{"formula": "europium dihydride", "sg": "Pnma", "xc": "PBEsol+SOC", "magnetization M [μ_B/atom]": 2.32}
{"formula": "BaPt3As", "sg": "Cmcm", "case": "(100)-oriented surface, 12.7 Å film", "xc": "MACE-MPA-0 (machine-learned potential)", "specific surface energy [J m⁻²]": 0.82}
{"formula": "Ca2Mg6Y", "sg": "P6/mmm", "case": "(10-10) surface, 7.9 Å film", "xc": "optPBE-vdW", "remark": "doubtful: it includes the strain energy of another functional's geometry", "specific surface energy [J m⁻²]": 0.72}
{"formula": "LaYAgZn", "sg": "F-43m", "case": "(110)-oriented surface, 15.5 Å film", "xc": "LDA (VWN)", "remark": "doubtful: it includes the strain energy of another functional's geometry", "specific surface energy [J m⁻²]": 1.02}
{"formula": "HfPtGe", "sg": "Pnma", "case": "Hf_Pt (q = 0) defect, 24-atom cell, from the pure elements", "xc": "PET-MAD-S 1.6 (machine-learned potential)", "E_f [eV]": 1.32}
{"formula": "ordered K2.5Li0.5As", "sg": "R-3m", "xc": "HSE06", "computed bandgap energy [eV]": 1.04}
{"formula": "ordered TaW0.8Mo0.2", "sg": "P4/mmm", "case": "(110)-oriented surface, 9.1 Å film", "xc": "r2SCAN", "remark": "doubtful", "density of electronic states g(E) within roughly 0.2 eV on either side of the Fermi level [states/eV per atom]": 0.714}
{"formula": "InGa4Al2As7", "sg": "R3m", "case": "neutral Al-on-Ga antisite (site 4 of 4), 42-atom cell, from the pure elements", "xc": "PBEsol", "E_f [eV]": -0.24}
{"formula": "SnPtO4", "sg": "C2/m", "case": "freestanding sheet, 2 layers", "xc": "HSE06+D3", "cleavage energy [J m⁻²]": 0.40}
{"formula": "Y2Au2Zn2Hg", "sg": "C2/m", "xc": "r²SCAN+SOC", "remark": "doubtful: it includes the strain energy of another functional's geometry", "E_mix (ref. Y2Au2Zn3 and Y2Au2Hg3, both C2/m) [meV/atom]": -20.09}
{"formula": "niobium diarsenide", "sg": "C2/m", "case": "(100)-oriented surface, 16.3 Å film", "xc": "PET-OMat-S (machine-learned potential)", "specific surface energy [J m⁻²]": 1.15}
{"formula": "Mn2Fe3Co2", "sg": "C2/m", "xc": "r2SCAN", "magnetization M [μ_B/atom]": 2.71}
{"formula": "In4Ga2P3As3", "sg": "Pm", "case": "neutral In-on-Ga antisite (next to 1 As and 3 P), 24-atom cell", "xc": "r2SCAN", "computed widest band gap in the vicinity of the Fermi level [eV]": 0.605, "computed HOMO-LUMO gap [eV]": 0.605}
{"formula": "Pt2NiAgAl6", "sg": "P3m1", "xc": "PBEsol", "bulk modulus [GPa]": 141}
{"formula": "Cs3NaTe4", "sg": "Immm", "case": "(010) surface, 12.9 Å film", "xc": "PBEsol", "specific surface energy [J m⁻²]": 0.28}
{"formula": "gadolinium orthotantalate", "sg": "P2/c", "case": "(010)-oriented surface, 16.4 Å film", "xc": "HISS", "remark": "doubtful: the k-points may have missed a band edge, or a crossing of bands", "computed bandgap energy [eV]": 6.47}
{"formula": "LaCuOTe", "sg": "P4/nmm", "case": "neutral La vacancy, 32-atom cell, from the pure elements", "xc": "SevenNet-0 (machine-learned potential)", "E_f [eV]": 6.65}
{"formula": "orthorhombic nickel monogermanide", "xc": "SevenNet-l3i5 (machine-learned potential)", "ΔE_f [eV/atom]": -0.32}
{"formula": "Pd3S8", "sg": "R-3", "case": "H_i (q = 0) defect, 33-atom cell, S-rich", "xc": "BEEF-vdW", "remark": "doubtful: it includes the strain energy of another functional's geometry", "E_f [eV]": 0.55}
{"formula": "NiCu4Al2", "sg": "Cm", "case": "(010)-oriented surface, 3.6 Å film", "xc": "HSEsol", "computed bandgap energy [eV]": 0.00}
{"formula": "ordered CaZnSi0.5Ge0.5", "sg": "P-6m2", "case": "V_Ca (q = 0) defect, 24-atom cell, from the pure elements", "xc": "MACE-MPA-0 (machine-learned potential)", "E_f [eV]": 2.86}
{"formula": "PdAu4Al", "sg": "Amm2", "case": "(010)-oriented surface, 6.0 Å film", "xc": "EAM (force field)", "specific surface energy [J m⁻²]": 1.09}
{"formula": "MgPdF6", "sg": "R-3", "xc": "HISS", "computed bandgap energy [eV]": 5.29}
{"formula": "WTiO4", "sg": "P21212", "case": "(100)-oriented surface, 9.3 Å film", "xc": "HISS", "computed bandgap energy [eV]": 1.28}